First-principles data

| compound | symmetry | system | method | remark | result |
|---|---|---|---|---|---|
| orthorhombic Al₃PN₂ | Cmc2₁, orthorhombic | -3% [001] uniaxial strain | CHGNet 0.3.0 (machine-learned potential) | - | energy relative to the unstrained cell 3.892 meV/atom; uniaxial stress, positive in tension -3.006 GPa |
| tetragonal VSiO₄ | I4₁md, tetragonal | - | DFT (r2SCAN) | - | volume 8.8 Å³ per atom |
| triclinic Al₂Ga₃InP₂As₄ | P1, triclinic | -1% [100] uniaxial strain | DFT-PBEsol | - | calculated band gap 1.00 eV |
| trigonal Al₂Ga₃InN₆ | P3m1, trigonal | (112̄0) in-plane biaxial strain of +2% | DFT-PBEsol | - | volume 12.0 Å³ per atom |
| orthorhombic perovskite PbBaO₃ | - | -1.5% [100] uniaxial strain | DFT (LDA) | - | energy relative to the unstrained cell 1.913 meV/atom; uniaxial stress, positive in tension -2.506 GPa |
| tetragonal YSi₂NbO₈ | I4̄m2, tetragonal | - | MACE-MPA-0+D3(BJ) (machine-learned potential) | - | volume 11.3 Å³ per atom |
| hexagonal Pd₃Ir | P6̄m2, hexagonal | external pressure of 6 GPa | DFT (LDA) | - | change in volume -2.119 % |
| LaBiAl2O6 | I-42m | +1.5% uniaxial strain along [100], other dimensions held | DFT-PBEsol | - | energy relative to the unstrained cell 2.372 meV/atom; uniaxial stress, positive in tension 5.095 GPa |
| orthorhombic CoPt₂Fe | Pmmm, orthorhombic | - | DFT-PBEsol | - | density of states within about 0.2 eV of the Fermi level 1.023 states/eV per atom; mean Fermi velocity 3.051 10⁵ m/s; spin polarisation near the Fermi level -59.59 %; largest spin moment on one atom 2.908 μB |
| Zr3Ga2 | P4/mbm | +1.5% biaxial strain in the (001) plane | DFT-PBEsol | doubtful | energy relative to the unstrained cell 2.423 meV/atom |
| tetragonal Ga₂InSb₃ | I4̄m2, tetragonal | under biaxial strain of +2.4% in the (100) plane, other dimensions fixed | DFT (r2SCAN) | without LO-TO splitting | highest zone-center phonon 204 cm⁻¹ |
| Sc₂SbAsSe₃Te₃ | - | atomically thin sheet | DFT (LDA) | doubtful | electron affinity 4.15 eV |
| orthorhombic Zn₅MgO₆ | C222, orthorhombic | -3% [001] uniaxial strain | DFT-PBEsol | - | electron effective mass 0.18 electron masses |
| orthorhombic Zn₃S₂Se | Imm2, orthorhombic | (010) in-plane biaxial strain of -1% | PBE0@PBE | - | calculated smallest direct gap 3.657 eV |
| GaAl2P3 | I-4m2 | +2% biaxial strain in the (100) plane | rSCAN | - | volume 21.1 Å³ per atom |
| orthorhombic ordered Mg₀.₇₅Zn₀.₂₅Te | Cmmm, orthorhombic | +3% [001] uniaxial strain | DFT-PBEsol | - | volume 25.7 Å³ per atom |